Simulation summary

the gas-phase dissociative ionization e⁻ + BMe2(AsH3) → BMe2 + AsH3⁺ + 2 e⁻ by ωB97M-V//ωB97X-D3(BJ) (remark: not checked against measurements; the neutral has a lower form) -> 0 K thermochemical threshold energy 10.14 eV
clean Si(001)-(2×1) terraces separated by rebonded SB steps, reaction AsH2C(CH3)3(g) → AsHC(CH3)3* + H* (dissociative adsorption) at the two atoms of the upper terrace's last dimer (bare Si and bare Si), surface supercell of 4.73 nm² by rev-vdW-DF2//r2SCAN+rVV10 (remark: not checked against measurements; a bare dimer is flat rather than buckled in some state; a structure isn't fully relaxed; the steps were kept buckled, though a level form with spins is lower in some methods) -> energy change on going from the separated reactants to the product -2.29 eV
amorphous mixed oxide of indium, gallium and zinc in the atomic proportions 1:1:4, Ga atom (bonded to 5 O; 2.98 Å from the defect) at interstitial H (charge -1; as a hydroxyl; nearest metals Zn at 2.5 Å, In at 2.5 Å, Zn at 2.6 Å, Zn at 2.6 Å and In at 2.7 Å) by r2SCAN (remark: not checked against measurements; a learned potential made the glass; it may ionize in a larger cell; metals trap two of the electrons, and in HSE06 such forms are almost never as stable as charge +1; includes a lasting rearrangement of the glass; without the cell's charged background, about 0.2 eV higher per unit of positive charge; with the core hole its sign may differ) -> initial-state contribution to the Ga 1s binding energy shift from the average over Ga atoms in the defect-free film 0.21 eV, initial-state Ga 1s core-level binding energy shift relative to the same atom in the defect-free structure 0.08 eV
InAs (F-43m) with Sn on 3.7% of the In sites (6.6×10²⁰ cm⁻³), periodic array of neutral dopants, at the undoped r2SCAN+rVV10 lattice, no spin-orbit coupling by LAK on r2SCAN geometries (remark: not checked against measurements; the sampled k-points may miss some valleys) -> E_F − E_CBM of the pure host at equal electron concentration with a homogeneous compensating background charge 1.213 eV
gas-phase reaction e + GeCl₂(OH₂) → GeCl(OH₂) + Cl⁺ + 2e by ωB97M-V//ωB97X-D3(BJ) (remark: not checked against measurements) -> 0 K thermochemical threshold energy 17.19 eV
amorphous mixed oxide of indium, gallium and zinc in the atomic proportions 2:3:1, O atom (bonded to 3 Ga and 1 Zn at 1.85 to 2.22 Å), non-defective cell, melt-quench realization 1 by r2SCAN with semicore states (remark: such values missed their lab check; a learned potential made the glass) -> C_Q (e²qQ/h) of ¹⁷O 3.34 MHz
initially clean Cu(100) after adsorption of 1.0 Br atoms per nm², reaction HBr(g) → Br(surface) + 1/2 H2(g), cell area 1.01 nm² by RPBE//r2SCAN+rVV10 (remark: r2SCAN+rVV10 missed its lab check) -> mean energy of reaction for building up this coverage from zero -1.04 eV
initially bare NiO(100), after replacing 0.7 O per nm² by 2 Cl each, cell area 1.38 nm² by r2SCAN+rVV10 -> average Bader charge, before surface modification, on surface Ni atoms that receive 1 added Cl 1.24 e, final-state mean Bader charge of surface nickel bonded to 1 added Cl 1.22 e, average backbond length to O before the modification for surface Ni bound to 1 of the added Cl (intact backbonds only) 2.067 Å, mean interatomic distance along intact Ni–O back bonds in the modified surface, for surface Ni binding 1 added Cl 2.072 Å
surface reaction RhO(CH₂CHCHCH₂)_ads → RhO_ads + CH₂CHCHCH₂_ads over Rh(211) by optB88-vdW//rev-vdW-DF2 (remark: this method puts whole depositions too far uphill) -> reaction energy relative to isolated adsorbed species, without coadsorbate interactions -0.48 eV
beryllium-doped HfO₂, monoclinic P21/c polymorph, 3.12% cation-site substitution, 1.56% of O sites vacant as compensation, zero stress, one Hf₃₁BeO₆₃ special quasirandom structure (SQS) by r2SCAN+rVV10 (remark: not checked against measurements) -> shortest axis of the pseudocubic unit cell 5.084 Å, intermediate pseudocubic lattice parameter 5.174 Å, longest pseudocubic lattice constant 5.270 Å
a-Si₃N₄ surface bearing 4.3 NH₂ groups and 4.3 NH groups per nm², reaction [C2HN3]H* + RuO4 → [C2HN3]ORuO2(OH)* at a full inhibitor layer of 1,2,4-triazole (bound by triazole + NH2* → C2H2N3* + NH3; 3.4 per nm²), at a gas pressure of 10 Pa, in a 1.16 nm² simulation cell by transition-state theory on rev-vdW-DF2//r2SCAN+rVV10 (remark: not checked against measurements; its edge-sharing tetrahedra may be unusually reactive; one patch of a glass that a learned potential made; the slab has a lower form; with estimated vibrations) -> Arrhenius activation energy of the reaction from the adsorbed state at 250 °C 1.08 eV, log10(k/s⁻¹) from the adsorbed state at 250 °C 1.3, log10 of the reverse rate constant in s⁻¹ at 250 °C -6.2, log10 of the reaction probability per surface collision at 250 °C -10.5
bare W(110), reaction [C2H3O2]* + MoO2Cl2 → Cl* + [C2H3O2]MoO2Cl* at a full inhibitor layer of acetic acid (bound by AcOH → C2H3O2* + ½ H2; 7.4 per nm²), 1.48 nm² cell by rev-vdW-DF2//r2SCAN+rVV10 (remark: not checked against measurements) -> reaction energy to the adsorbed products, relative to the separated reactants 0.76 eV
surface reaction CH₃CH(CH₃)NC(CH₂)NCH(CH₃)CH₃_ads → CH₃CH(CH₃)NCCH₂_ads + CH₃CH(CH₃)N_ads on NiSi₂(111), Si termination by harmonic transition-state theory on rev-vdW-DF2 (remark: this method missed its lab check on barriers) -> decadic logarithm of the forward rate coefficient in s⁻¹ at 200 °C 3.5, decadic logarithm of the forward rate coefficient in s⁻¹ at 300 °C 5.3, decadic logarithm of the forward rate coefficient in s⁻¹ at 400 °C 6.5, lg(k_rev/s⁻¹) at 300 °C, site-normalised, unit coverages 8.7
gas-phase dissociative electron attachment e⁻ + Mo(NtBu)Br2 → Mo(NtBu)Br⁻ + Br by ωB97M-V//ωB97X-D3(BJ) (remark: not checked against measurements) -> 0 K thermochemical threshold energy 2.16 eV
gaseous InH(NMe3), name: hydrido(trimethylamine)indium by binary-encounter-Bethe (BEB) theory on Hartree-Fock orbitals with an ωB97M-V threshold (remark: not checked against measurements) -> peak value of the total electron ionisation cross-section Q_ion 15.4 Å², peak position of the electron-impact ionization cross section 72 eV
clean RuAl(110), Cl atom (bonded to Al and 2 Ru of the surface) of reacted TiCl4 (split into Cl3Ti (on Al and Ru) and Cl (on Al and Ru)), coverage = 1.00/nm2 by r2SCAN+rVV10 (remark: other products may be lower) -> Cl(adsorbate)-Al(surface) bond distance 2.41 Å, shortest Cl(adsorbate)–Ru(surface) bond length 2.48 Å, max. Cl-Ru bond length (adsorbate-substrate) 2.50 Å, height h above the top non-H atom of the adsorbate-free slab 1.9 Å